DFT results

crystal; case; theory; remark; result
HCHO* → CH2* + O* on Ru(0001) precovered with 2.9 PF3/nm²; cell cross-section 1.02 nm^2; rev-vdW-DF2; this method missed its lab check on clean surfaces' barriers; "forward activation barrier from the adsorbed reactant 0.87 eV; reverse activation barrier from the separately adsorbed products 1.92 eV; transition-state energy relative to that on the clean surface, both referenced to the gas phase 0.00 eV"
amorphous In-Ga-Zn oxide (In:Ga:Zn = 3:2:1); "In atom (neighbours O at 2.07, 2.12, 2.15 and 2.20 Å; nearest metal Ga at 2.94 Å; 1.98 Å from the defect) with the most spin in its sphere at an O vacancy with one H 2.8 Å away (charge 0; as H on metal; the missing O was bonded to 1 In, 1 Ga and 2 Zn; the metals nearest to the vacant site are Ga at 2.0 Å, In at 2.0 Å, Zn at 2.2 Å, Zn at 2.5 Å and In at 3.6 Å)"; HSE06 on r2SCAN geometries; "a learned potential made the glass; it may ionize in a larger cell; this form is never the stable one in HSE06"; "s-channel spin population in the atom's projector augmented-wave sphere 0.078 electrons; p contribution to the atom's net spin in its projector augmented-wave (PAW) sphere 0.044 electrons; nd↑ − nd↓ in the atom's PAW sphere 0.010 electrons"
Hf(OH)F3 + H2O → Hf(OH)2F2 + HF (gas-phase protonolysis); -; ωB97X-D3(BJ); -; "r(Hf–O) for the bond formed in the first product 1.92 Å; Mayer bond order between the newly bonded Hf and O atoms in the first product 1.02; first product's Hirshfeld charge on hafnium 0.96 e; r(H–F) for the bond formed in the second product 0.93 Å; H–F Mayer bond order in the second product (new bond) 0.97"
V_O near the interface of orthorhombic Hf0.5Zr0.5O2 with its (100) face on amorphous Al2O3; 0.1 Å into the orthorhombic Hf0.5Zr0.5O2 from interface 2, total charge +1, reaction: H in the O vacancy → the vacancy + H on a nearby anion; DFT-HSE06; "one path at one site in one model; the reactants have a lower arrangement; the products have a lower arrangement; not checked against measurements"; energy of reaction (final minus initial state) 2.49 eV
second transition state in the aqueous oxidation of the Si-Si bond of Si(OSiH3)(SiH3)(OH)-SiH3 (a cluster model of silicon with oxygen) by peracetic acid; "3 further explicit waters, etchant at 1 mol/L, multistep oxidation; at this point: Si-O forms, Si-Si breaks and O-O breaks"; ωB97M-V/SMD//B3LYP-D4; -; "Wiberg bond order (WBO) of the silicon–silicon bond to the leaving group 0.73; IAO charge on the central Si atom 1.19 e; intrinsic atomic orbital (IAO) charge of the departing silicon 0.32 e"
monoclinic Ga2O3; nickel at the gallium position, octahedrally coordinated Ga site, q = +1, without phonon-carrier scattering, orientation-averaged; PBEsol (partly with r2SCAN force constants) + T-matrix and Boltzmann transport; "the same calculation in r2SCAN missed its lab check on dopants that give free carriers; the defect's scattering is probably a little low; the change in the bonds probably reaches beyond the atoms calculated"; critical defect concentration for a 10% drop in κL at 300 K 1.6e+20 per cm³
adsorbed SiH3Cl on a bare monoclinic HfO2 (-111) surface; coverage 0.76 × 10¹⁴ cm⁻², molecular state; r2SCAN+rVV10; "partly dissociated, with a bond stretched by over 18%; at best metastable, as a reacted form is lower in r2SCAN+rVV10"; "slab deformation energy 2.04 eV; ΔE_def of the adsorbate 3.30 eV; interaction energy between the deformed adsorbate and the deformed surface -7.09 eV; adsorption energy contribution from nonlocal vdW correlation -0.38 eV; ΔZPE_ads 0.11 eV; maximum harmonic frequency of the adsorbate 2197 cm⁻¹"
a single S adatom on bare WC(0001), ending in W; -; rev-vdW-DF2; the same calculation in r2SCAN+rVV10 missed its lab check on barriers; Ea for hopping along the fast-diffusion direction 0.824 eV